Simulation summary

When a (112̄0)-oriented Pd₃Au₂In₂Sn surface (R3m) (film thickness 8.8 Å) is calculated with GAM (remark: doubtful: it includes the strain energy of another functional's geometry), the surface energy per unit area is 0.6 J/m2.
When the (11-20) surface of Hf2CSi (P63/mmc) (8.1 Å film) is calculated with r²SCAN, the surface energy per unit area is 2.3 J/m2.
We ran GGA-PBEsol on a (010)-oriented AuNi₃Sn₃ surface (Cm) (film thickness 10.0 Å) and found that its surface energy per unit area is 1.3 J/m2.
When a (010)-oriented Ni₂SeTe₂ surface (P1̄) (film thickness 10.6 Å) is calculated with HSE (remark: doubtful: it includes the strain energy of another functional's geometry), the surface energy per unit area is 0.6 J/m2.
When the (001) surface of NbIr (Pmma) (4.8 Å film) is calculated with r²SCAN, the surface energy per unit area is 2.1 J/m2.
We ran r²SCAN on the (110) surface of V3Cr (P4/mmm) (6.2 Å film) and found that its surface energy per unit area is 2.9 J/m2.
We ran GGA-PBEsol on the (110) surface of PdNi2Sn4 (C2/m) (3.9 Å film) and found that its surface energy per unit area is 1.2 J/m2.
We ran GGA-PBEsol on a (101̄0)-oriented Ca₃PtGa₃Sn₂ surface (P6̄2m) (film thickness 6.2 Å) and found that its surface energy per unit area is 0.9 J/m2.
We ran r2SCAN+SOC on a (101)-oriented LaRhPF surface (P4/nmm) (film thickness 10.7 Å) (remark: doubtful: it includes the strain energy of another functional's geometry) and found that its surface energy per unit area is 1.1 J/m2.
We ran DFT-LDA on a (112̄0)-oriented CaGeO₃ surface (R3̄) (film thickness 5.2 Å) (remark: doubtful: it includes the strain energy of another functional's geometry) and found that its surface energy per unit area is 1.2 J/m2.
When a (010)-oriented Cs₂Al₂P₂S surface (C2/m) (film thickness 7.9 Å) is calculated with PET-OMAD-S (machine-learned potential), the surface energy per unit area is 0.5 J/m2.
When a (100)-oriented PdIn₂ surface (Fddd) (film thickness 8.2 Å) is calculated with vdW-DF3-opt2 (remark: doubtful: it includes the strain energy of another functional's geometry), the surface energy per unit area is 0.9 J/m2.
We ran HSE on a (110)-oriented YCuP surface (I4₁md) (film thickness 5.5 Å) (remark: doubtful: it includes the strain energy of another functional's geometry) and found that its surface energy per unit area is 1.3 J/m2.
When a (110)-oriented Ir₂ZnAl surface (Fm3̄m) (film thickness 8.5 Å) is calculated with GGA-PBEsol, the surface energy per unit area is 2.4 J/m2.
When a (111)-oriented Pd₃Ag surface (Pm3̄m) (film thickness 4.5 Å) is calculated with rMS-RPBEl (remark: doubtful: it includes the strain energy of another functional's geometry), the surface energy per unit area is 1.3 J/m2.
We ran HISS on a (100)-oriented Pd₈SbSe₂ surface (C2/m) (film thickness 13.9 Å) (remark: doubtful: it includes the strain energy of another functional's geometry) and found that its surface energy per unit area is 0.5 J/m2.
We ran EAM (force field) on a (112̄0)-oriented CoAgCu₂ surface (R3m) (film thickness 3.9 Å) and found that its surface energy per unit area is 1.6 J/m2.
When a (010)-oriented Pt₄Pd₃ surface (Immm) (film thickness 9.8 Å) is calculated with HSE (remark: doubtful: it includes the strain energy of another functional's geometry), the surface energy per unit area is 1.8 J/m2.
We ran GGA-PBEsol on the (001) surface of YAgSnTe3 (P21/m) (9.4 Å film) and found that its surface energy per unit area is 0.3 J/m2.
When a (112̄0)-oriented Ge₄C surface (R3̄m) (film thickness 7.4 Å) is calculated with GGA-PBEsol, the surface energy per unit area is 0.8 J/m2.
We ran GGA-PBEsol on a (100)-oriented PdIn surface (C2/m) (film thickness 12.2 Å) and found that its surface energy per unit area is 1.5 J/m2.
We ran r²SCAN on a (010)-oriented PtAg surface (Pmmn) (film thickness 4.7 Å) (remark: doubtful) and found that its surface energy per unit area is 1.3 J/m2.
We ran HSE03 on the (100) surface of Ca4Pd2N (I4/mmm) (7.0 Å film) (remark: doubtful: it includes the strain energy of another functional's geometry) and found that its surface energy per unit area is 0.6 J/m2.
When the (010) surface of AgBi2S3Cl (P21/m) (7.9 Å film) is calculated with GGA-PBEsol, the surface energy per unit area is 0.4 J/m2.
We ran MACE-MPA-0 (machine-learned potential) on a (112̄0)-oriented IrRhNi₂Al₄ surface (R3̄m) (film thickness 6.2 Å) and found that its surface energy per unit area is 1.5 J/m2.
We ran MS-B86bl on a (100)-oriented SrRh₂SiAs surface (I4mm) (film thickness 4.1 Å) (remark: doubtful: it includes the strain energy of another functional's geometry) and found that its surface energy per unit area is 1.3 J/m2.
We ran r²SCAN on a (112̄0)-oriented W₄Mo₃ surface (R3m) (film thickness 4.4 Å) and found that its surface energy per unit area is 3.2 J/m2.
We ran r²SCAN on a (110)-oriented TaPt surface (P4/nmm) (film thickness 14.2 Å) and found that its surface energy per unit area is 2.2 J/m2.
When a (100)-oriented MgHf₂In₃ surface (Cmmm) (film thickness 6.2 Å) is calculated with r2SCAN+SOC (remark: doubtful: it includes the strain energy of another functional's geometry), the surface energy per unit area is 1.5 J/m2.
We ran r²SCAN on a (001)-oriented MgB₂C₂ surface (Pnnm) (film thickness 5.5 Å) and found that its surface energy per unit area is 2.6 J/m2.
We ran DFT-LDA on the (11-20) surface of PtNi3Cu2Al4 (P3m1) (8.0 Å film) (remark: doubtful: it includes the strain energy of another functional's geometry) and found that its surface energy per unit area is 2.0 J/m2.
We ran DFT-LDA on a (010)-oriented MgCuInTe₃ surface (Cm) (film thickness 4.4 Å) (remark: doubtful: it includes the strain energy of another functional's geometry) and found that its surface energy per unit area is 0.4 J/m2.